Calculated properties

compound & space group & case & method & remark & result \\
\hline
Zr2Ru3PdSi3 & Amm2 & - & DFT-r2SCAN & - & density of states within about 0.4 eV of the Fermi level 0.549 states/eV per atom \\
trigonal TaSi2 & #151 & Mo atom occupying a Si lattice site (Mo_Si), on 1 of 18 sublattice sites & DFT-r2SCAN & - & density of states within about 0.4 eV of the Fermi level 0.333 states/eV per atom \\
hexagonal Ba3SnN & #194 & neutral Ba vacancy (V_Ba), 30-atom supercell & DFT (LDA) & - & density of states within about 0.4 eV of the Fermi level 0.933 states/eV per atom \\
monoclinic Sn3Ge4Si5 & #8 & neutral Ge vacancy (V_Ge) (site 3 of 4), 24-atom supercell & DFT-HSE06 & - & density of states within about 0.4 eV of the Fermi level 0.153 states/eV per atom \\
Ba2Cu3BiO6 & P4/mmm & - & r2SCAN+rVV10 & - & density of states within about 0.4 eV of the Fermi level 0.424 states/eV per atom \\
monoclinic TiNi2Te3 & #11 & - & DFT (LDA) & - & density of states within about 0.4 eV of the Fermi level 0.810 states/eV per atom \\
tetragonal LaAuBi2 & #129 & - & DFT-HSE06 & - & density of states within about 0.4 eV of the Fermi level 0.296 states/eV per atom \\
rhombohedral Pd3AgSe6 & #146 & Br atom occupying a Se lattice site (Br_Se) (site 1 of 2), on 1 of 24 sublattice sites & DFT-PBEsol & doubtful & density of states within about 0.4 eV of the Fermi level 0.452 states/eV per atom \\
tetragonal Fe2CoPt7Ni4 & #99 & Cu atom occupying a Ni lattice site (Cu_Ni) (site 3 of 4), 25% Cu doping & HISS & - & density of states within about 0.4 eV of the Fermi level 0.288 states/eV per atom; spin polarisation near the Fermi level -29.64 %; net spin moment of the cell 15.25 μB; largest spin moment on one atom 3.548 μB \\
Zr8CN7 & P4/mmm & neutral N vacancy (site 3 of 4), 32-atom cell & DFT-HSE06 & - & density of states within about 0.4 eV of the Fermi level 0.272 states/eV per atom \\
hexagonal Mn3Ge & #194 & Ag atom occupying a Ge lattice site (Ag_Ge), 16.7% Ag doping & DFT-PBEsol & - & density of states within about 0.4 eV of the Fermi level 1.281 states/eV per atom; spin polarisation near the Fermi level 43.58 %; net spin moment of the cell 22.04 μB; largest spin moment on one atom 1.436 μB \\
cubic AuInSb & #216 & - & DFT-HSE06 & - & density of states within about 0.4 eV of the Fermi level 0.473 states/eV per atom \\